DFT results

orthorhombic FeB₄, (010)-oriented surface, 7.9 Å thick layer | DFT-PBEsol (remark: doubtful) | vacuum work function: 5.84 eV
YN (Fm3̄m), (001)-oriented surface, 14.5 Å thick layer | DFT (LDA) | vacuum work function: 3.55 eV
GdYGe₂ (Amm2), (010)-oriented surface, 4.3 Å thick layer | DFT (LDA) | vacuum work function: 3.82 eV
Fe2CoNi (Pmmm), (110) surface, 4.1 Å film | DFT-PBEsol | vacuum work function: 4.71 eV
Ga3SbS4 (I4/mmm), (100) surface, 5.5 Å film | DFT-PBE | vacuum work function: 4.20 eV
PtPdGe₂ (Pmn2₁), (010)-oriented surface, 11.4 Å thick layer | PW91 | vacuum work function: 4.65 eV
Ge₂SiC (R3m), (112̄0)-oriented surface, 7.1 Å thick layer | DFT (LDA) | vacuum work function: 4.74 eV
MoSi₂C₃ (Imm2), (010)-oriented surface, 9.7 Å thick layer | DFT-PBE | vacuum work function: 5.21 eV
ordered Sb₂S₁.₅Te₁.₅, Sn substituting for Sb (next to 1 S) in a sheet, 1/8 substitution | DFT-PBE (remark: doubtful) | vacuum work function: 5.64 eV
LiMg₂ (R32), (101̄0)-oriented surface, 4.7 Å thick layer | DFT-PBE | vacuum work function: 3.29 eV
CoAgAs4 (P21/c), (010) surface, 6.0 Å film | DFT-PBE | vacuum work function: 4.69 eV
IrCuAl₂, film, in (110) orientation,, thickness ≈ 8 Å, Ta substituted for the outermost Al | DFT-PBE | vacuum work function: 4.30 eV